DFT-PBEsol run on ReTa3 (Fm-3m) finished: ΔE_f = -0.2 eV per atom
r²SCAN+rVV10 run on GaO14P4V (P-1) finished: ΔE_f = -2.3 eV per atom
DFT-r2SCAN run on CaB6 (Pm-3m) finished: ΔE_f = -0.5 eV per atom [measured: formation enthalpy -28.6 kcal/mol, or -0.177 eV/atom (298 K)]
HSE06+D3 run on Bi2Ca4S7 (R-3m) finished: ΔE_f = -1.7 eV per atom
DFT-PBEsol run on Mg5Pt4Rh2Tl (P4/mmm) finished: ΔE_f = -0.6 eV per atom
DFT-PBEsol run on ordered Na0.5Li0.5Hf0.5Zr1.5N3 (P3112) finished: ΔE_f = -1.5 eV per atom
r²SCAN+rVV10 run on LaY2O3(OH)Se (R-3m) finished: ΔE_f = -3.2 eV per atom
DFT-r2SCAN run on Ge3Ir5Li3Os3Sn5Ta8 (Pmm2) finished: ΔE_f = -0.5 eV per atom
DFT-r2SCAN run on Mg2RaSb2 (P-3m1) finished: ΔE_f = -0.9 eV per atom
DFT-r2SCAN run on AlNbNi6 (Pm-3m) finished: ΔE_f = -0.4 eV per atom
DFT-r2SCAN run on CaPtSn (Pnma) finished: ΔE_f = -1.0 eV per atom
DFT-r2SCAN run on L12 Pt3Zr finished: ΔE_f = -1.1 eV per atom [measured: Pt3Zr (P63/mmc): formation enthalpy -552 kJ/mol (298 K)]
DFT-r2SCAN run on BiCo2Ga (P4/nmm), spin polarisation off finished: ΔE_f = 0.2 eV per atom
r²SCAN+rVV10 run on Li2AgAsS4 (I-4) finished: ΔE_f = -0.7 eV per atom
r²SCAN+rVV10 run on Ba6Ti4O13(O2) (Pm) finished: ΔE_f = -3.3 eV per atom
rev-vdW-DF2 run on 2H-VSe2 (P63/mmc) finished: ΔE_f = -0.7 eV per atom
DFT-r2SCAN run on AlC4Zr6 (Cmcm) finished: ΔE_f = -0.9 eV per atom
r²SCAN+U run on Ca8La8CuFe8Ta7O48 (P1) finished: ΔE_f = -3.1 eV per atom
DFT-r2SCAN run on O32TeTi15 (Cm) finished: ΔE_f = -3.1 eV per atom
HSE06+D3 run on NaSr2I5 (Pbam) finished: ΔE_f = -1.8 eV per atom
DFT-PBEsol run on GeLaSc (I4/mmm) finished: ΔE_f = -0.7 eV per atom
r²SCAN+rVV10 run on B3NaSc2 (P-3m1) finished: ΔE_f = -0.6 eV per atom
DFT-r2SCAN run on RbBe2ScAl6V2O18 (R-3m) finished: ΔE_f = -3.1 eV per atom
DFT-r2SCAN run on AuC3Ca (P-3m1) finished: ΔE_f = -0.3 eV per atom
DFT-r2SCAN run on Li3NbO4 (I-43m) finished: ΔE_f = -2.6 eV per atom
r²SCAN+D4 run on AlTe2 (P63mc) finished: ΔE_f = -0.3 eV per atom
DFT-r2SCAN run on Hf3TaMn3Fe5 (P3m1) finished: ΔE_f = -0.1 eV per atom
DFT-r2SCAN run on Be3Fe2Hf (P6/mmm) finished: ΔE_f = -0.1 eV per atom
DFT-r2SCAN run on C14Hf21NSb13Tl (R3) finished: ΔE_f = -0.8 eV per atom
r²SCAN+rVV10 run on NdS6Y3 (P21/m) finished: ΔE_f = -2.4 eV per atom
r²SCAN+rVV10 run on CsAuSn15Te15 (P1) finished: ΔE_f = -0.3 eV per atom
r²SCAN+U run on O32SiTiW7Y7 (P1) finished: ΔE_f = -2.9 eV per atom